First-principles data

Calculations on MnMo2O4 (Fd-3m, cubic) with r2SCAN+U yield a volumetric mass density of 5.88 g/cm^3 and a ΔE vs. competing phases of -41 meV atom⁻¹.

Calculations on Cu5InSe4 (P1) with r2SCAN+rVV10 yield a volumetric mass density of 6.33 g/cm^3, a ΔE vs. competing phases of 32 meV atom⁻¹, a cohesion energy of 3.68 eV atom⁻¹ and a DOS at the Fermi level of 0.00 per eV per atom.

Calculations on CaSn2Se4F2 (Aea2) with r²SCAN yield a volumetric mass density of 5.12 g/cm^3, a ΔE vs. competing phases of 296 meV atom⁻¹ and a cohesion energy of 3.68 eV atom⁻¹.

With r2SCAN+U, we obtain for Sr2CoPdO4 (Pmn21) a volumetric mass density of 5.95 g/cm^3 and a ΔE vs. competing phases of 27 meV atom⁻¹.

Calculations on Ba4FeNbO8 (P21/c, monoclinic) with r2SCAN+U yield a volumetric mass density of 5.81 g/cm^3 and a ΔE vs. competing phases of -17 meV atom⁻¹.

With r²SCAN, we obtain for CsH4LiMg (P21, monoclinic) a volumetric mass density of 2.55 g/cm^3, a ΔE vs. competing phases of 30 meV atom⁻¹ and a cohesion energy of 2.25 eV atom⁻¹.

With r²SCAN, we obtain for CoSi (C2/m) a volumetric mass density of 6.27 g/cm^3, a ΔE vs. competing phases of 134 meV atom⁻¹, a cohesion energy of 5.04 eV atom⁻¹ and a DOS at the Fermi level of 0.46 per eV per atom. As measured, CoSi (cubic, P213) has a density of 6.6 g/cm³.

With r²SCAN, we obtain for Al2FeSi2 (C2/m, monoclinic) a volumetric mass density of 3.96 g/cm^3, a ΔE vs. competing phases of 128 meV atom⁻¹, a cohesion energy of 4.30 eV atom⁻¹ and a DOS at the Fermi level of 0.27 per eV per atom.

With r²SCAN, we obtain for B5Cr (P-6m2, hexagonal) a volumetric mass density of 3.86 g/cm^3, a ΔE vs. competing phases of 84 meV atom⁻¹, a cohesion energy of 5.88 eV atom⁻¹ and a DOS at the Fermi level of 0.08 per eV per atom.

Calculations on Mn2O7W (P21/c, monoclinic) with r2SCAN+U+rVV10 yield a volumetric mass density of 6.77 g/cm^3 and a ΔE vs. competing phases of 49 meV atom⁻¹.

Calculations on RuV2O5 (Pc) with r2SCAN+U yield a volumetric mass density of 5.66 g/cm^3 and a ΔE vs. competing phases of 58 meV atom⁻¹.

With r2SCAN+rVV10, we obtain for Tl3GaSb4 (P-43m) a volumetric mass density of 7.04 g/cm^3, a ΔE vs. competing phases of 130 meV atom⁻¹ and a cohesion energy of 2.60 eV atom⁻¹.

Calculations on AgK2 (P6/mmm, hexagonal) with r²SCAN yield a volumetric mass density of 2.72 g/cm^3, a ΔE vs. competing phases of 220 meV atom⁻¹, a cohesion energy of 1.31 eV atom⁻¹ and a DOS at the Fermi level of 0.39 per eV per atom.

Calculations on Rb5ZnGeBr3 (Pmma) with r²SCAN yield a volumetric mass density of 3.22 g/cm^3, a ΔE vs. competing phases of 55 meV atom⁻¹ and a cohesion energy of 2.52 eV atom⁻¹.

Calculations on CMn3P (Cmcm, orthorhombic) with r2SCAN+rVV10 yield a volumetric mass density of 6.36 g/cm^3, a cohesion energy of 4.67 eV atom⁻¹ and a DOS at the Fermi level of 0.435 per eV per atom.

Calculations on IrO2 (P-3m1) with r2SCAN+rVV10 yield a volumetric mass density of 10.86 g/cm^3, a cohesion energy of 5.10 eV atom⁻¹ and a DOS at the Fermi level of 0.758 per eV per atom. Experiment gives IrO2 (tetragonal, P42/mnm) a density of 11.66 g/cm³ and a cohesive energy of 4.6736 eV per atom (0 K).

With r2SCAN+U, we obtain for TiO2-II (Pbcn) a volumetric mass density of 4.31 g/cm^3 and a ΔE vs. competing phases of 6 meV atom⁻¹. Experimentally, it has a density of 4350 kg/m³ (α-PbO2 type, theoretical density from unit cell).

With r²SCAN, we obtain for Ba3P4Sb2 (P-1, triclinic) a volumetric mass density of 4.60 g/cm^3, a ΔE vs. competing phases of 53 meV atom⁻¹ and a cohesion energy of 3.67 eV atom⁻¹.

With r²SCAN, we obtain for Co2MnMo (Fm-3m, cubic) a volumetric mass density of 8.81 g/cm^3, a ΔE vs. competing phases of 47 meV atom⁻¹, a cohesion energy of 4.64 eV atom⁻¹ and a DOS at the Fermi level of 0.30 per eV per atom.

With r²SCAN, we obtain for CaN2Ni (P4/mmm, tetragonal) a volumetric mass density of 3.71 g/cm^3.

Calculations on Cu3O12Os2Ti2 (Pn-3, cubic) with r2SCAN+U yield a volumetric mass density of 7.13 g/cm^3 and a ΔE vs. competing phases of -4 meV atom⁻¹.

Calculations on YGa3Ge (I4/mmm) with r²SCAN yield a volumetric mass density of 6.28 g/cm^3, a ΔE vs. competing phases of 118 meV atom⁻¹, a cohesion energy of 3.66 eV atom⁻¹ and a DOS at the Fermi level of 0.34 per eV per atom.

With r²SCAN, we obtain for Au7Fe2Nb (P4/nmm, tetragonal) a volumetric mass density of 16.04 g/cm^3, a ΔE vs. competing phases of 5 meV atom⁻¹ and a cohesion energy of 4.02 eV atom⁻¹.

Calculations on BScW4 (P4/nmm, tetragonal) with r²SCAN yield a volumetric mass density of 14.12 g/cm^3, a ΔE vs. competing phases of 265 meV atom⁻¹, a cohesion energy of 6.98 eV atom⁻¹ and a DOS at the Fermi level of 0.42 per eV per atom.

Calculations on Ba3MgTe4 (P21/m, monoclinic) with r²SCAN yield a volumetric mass density of 4.96 g/cm^3, a ΔE vs. competing phases of 19 meV atom⁻¹ and a cohesion energy of 3.95 eV atom⁻¹.

With r2SCAN+rVV10, we obtain for O3Sb2 (P21/m, monoclinic) (no spin) a volumetric mass density of 4.80 g/cm^3 and a cohesion energy of 4.20 eV atom⁻¹. Measurements on O3Sb2 (phase not stated) find a cohesive energy of 4.0547 eV per atom (0 K). Measurements on O3Sb2 (valentinite, Pccn) find a density of 5.8292 g/cm³ (298 K, X-ray diffraction).

Calculations on ScTiPt2 (Cm) with r²SCAN yield a volumetric mass density of 11.64 g/cm^3, a ΔE vs. competing phases of 7 meV atom⁻¹ and a DOS at the Fermi level of 0.35 per eV per atom.

Calculations on IrS4Sn (C2/m, monoclinic) with r2SCAN+rVV10 yield a volumetric mass density of 6.05 g/cm^3, a ΔE vs. competing phases of 28 meV atom⁻¹ and a cohesion energy of 4.39 eV atom⁻¹.

Calculations on Fe7GaPd4 (P-3m1, trigonal) with r²SCAN yield a volumetric mass density of 9.20 g/cm^3, a ΔE vs. competing phases of 86 meV atom⁻¹, a cohesion energy of 4.45 eV atom⁻¹ and a DOS at the Fermi level of 0.73 per eV per atom.

With r2SCAN+rVV10, we obtain for Y2PtSe4 (P21/c) a volumetric mass density of 6.88 g/cm^3, a ΔE vs. competing phases of 52 meV atom⁻¹ and a cohesion energy of 5.28 eV atom⁻¹.

Calculations on Ga2S4Zn (Imma, orthorhombic) with r²SCAN yield a volumetric mass density of 4.35 g/cm^3, a ΔE vs. competing phases of 282 meV atom⁻¹ and a cohesion energy of 3.32 eV atom⁻¹. Experimentally, Ga2S4Zn (phase not stated) has a density of 3.8 g/cm³ (defect chalcopyrite structure uncertain).

Calculations on Cl6NiRu (R3, rhombohedral) with r2SCAN+U+rVV10 yield a volumetric mass density of 3.47 g/cm^3 and a ΔE vs. competing phases of 2 meV atom⁻¹.